## trigonal PtCo5Ni4 (space group P3m1, no. 156)
SevenNet-0 (machine-learned potential) results
elastic stiffness c44: 62.44 GPa
Poisson's ratio ν_H in the Hill approximation: 0.339
longitudinal sound velocity v_l (polycrystalline): 5.421 km/s
polycrystalline transverse sound velocity: 2.678 km/s
Debye temperature (elastic): 394.8 K

## orthorhombic MnFe8Pt2Ni (space group Pmm2, no. 25)
GGA-PBEsol results
remark: doubtful
a-axis length: 3.574 Å
cell length b: 3.633 Å
lattice parameter c: 10.78 Å
density: 11.28 g/cm³
average nearest-neighbor distance: 2.490 Å

## rhombohedral Ti3VCrN5 (space group R3m, no. 160), (0001) plane strained biaxially by +2%, remaining dimensions unchanged
GGA-PBEsol results
average nearest-neighbor distance: 2.093 Å
shortest Ti–X distance (X in the first shell): 2.108 Å
largest Ti–ligand distance in the first coordination shell: 2.132 Å

## rhombohedral Cd3Hg2SSe4 (space group R3m, no. 160), uniaxial ε_[0001] = +2%, ε_⊥ = 0
MS-PBEl results
E(ε) − E(0): 2.367 meV atom⁻¹
uniaxial stress σ (positive in tension): 1.527 GPa

## SrLaVO4 (space group I4mm)
HISS results
net magnetic moment μ: 0.29 Bohr magnetons per atom

## Ca2Ni2GaSn3 (space group Cm), at 0.5 GPa
HSE06 hybrid DFT results
computed E_gap: 0.00 eV

## Ga3PAsSb (space group P3m1), +2% uniaxial strain along [0001]
r2SCAN meta-GGA results
volume per atom: 24.2 A^3/atom

## orthorhombic Cu3AsS2Se2 (space group Fmm2, no. 42), (100) plane strained biaxially by +2.4%, remaining dimensions unchanged
vdW-DF3-opt1 results
computed E_gap: 0.00 eV

## tetragonal Co2NiSn (space group P4/mmm, no. 123)
DFT-LDA results
net magnetic moment μ: 0.49 Bohr magnetons per atom

## cubic KMgCl3 (space group Pm-3m, no. 221)
r2SCAN meta-GGA results
Hill shear modulus: 21.33 GPa
VRH-averaged elastic modulus E: 53.41 GPa
elastic stiffness c11: 66.71 GPa
elastic stiffness c12: 20.45 GPa
elastic stiffness c44: 20.21 GPa

## tetragonal NbRh2Fe (space group P4/mmm, no. 123)
PBEsol+SOC results
DOS near E_F (about ±0.2 eV): 0.961 states/eV per atom
maximum site-projected spin moment: 2.805 Bohr magnetons
maximum absolute local orbital moment: 0.065 Bohr magnetons

## rhombohedral MgLa2GeO6 (space group R-3, no. 148), -3% (0001) biaxial strain
HSE06 hybrid DFT results
average electron effective mass: 0.81 mₑ

## orthorhombic Nb6MgPd3 (space group Amm2, no. 38)
r2SCAN meta-GGA results
formation enthalpy: -0.21 eV/atom

## rhombohedral Hg2Pb3SSe4 (space group R3m, no. 160)
r2SCANh results
computed lowest direct bandgap: 1.043 eV

## BeHg4Se5 (space group I-4)
GGA-PBEsol results
K_0: 55 GPa

## hexagonal Hf6CoSe2 (space group P-62m, no. 189)
HSE06 hybrid DFT results
formation enthalpy: -0.59 eV/atom